Calculated properties

triclinic SnGe₃STe₂Se (P1, No. 1); PBEsol; formation energy from the elements: -0.21 eV/atom
FeCo5, (010) film, about 10 Å thick; PBEsol+DMFT; largest local d moment surviving at long times in the paramagnet: 1.763 μB; maximum equal-time d-shell moment: 2.355 μB
hexagonal ScGaO₃ (P6₃/mmc, No. 194); PBEsol; formation energy from the elements: -2.54 eV/atom
rhombohedral Sr₃Rh₂Zn (R-3c, No. 167); HSE06 (remark: doubtful: the average over energy may be far from the value at the Fermi level itself, and can even change the other way); N(E) within ~0.4 eV of E_F: 0.357 states/eV per atom
monoclinic MgMnF₄ (P2₁/c, No. 14), substitutional bromine on the fluorine site (next to 1 Mg and 2 Mn), site fraction 1/24; PBEsol; M_tot per cell: 0.000 μB; largest local spin magnetic moment μ_spin: 4.346 μB
monoclinic SrRh₂Bi₂ (P2₁/m, No. 11), (010) slab, 4.7 Å thick film; MS0; N(E) within ~0.2 eV of E_F: 0.550 states/eV per atom
monoclinic Al₆N₄PSb (Cm, No. 8), neutral nitrogen vacancy defect (site 3 of 4), calculated in a cell of 24 atoms; r2SCAN; mean outward NN displacement Δr around the defect: 0.093 Å; maximum host-atom displacement Δr_max: 0.384 Å
Ag2HgGeSeTe3 (Cm); PET-MAD-S 1.6 (machine-learned potential); B_0: 43 GPa
tetragonal Sc₂NiAl (P4/mmm, No. 123), (110) slab, 11.3 Å thick film; PBEsol; surface energy per unit area: 1.53 J m-2
monoclinic Ca₄MoW₂SeO₁₆ (P2, No. 3); r2SCAN (remark: doubtful); conduction-band effective mass: 4.74 mₑ
Pd6Sn2Te (P-62m), Pb substituting for Pd (13-fold site), 1 in 18; mTASK; N(E) within ~0.4 eV of E_F: 0.380 states/eV per atom
tetragonal YUBi₂ (P4/mmm, No. 123); LDA; total magnetic moment per atom: 0.66 μB/atom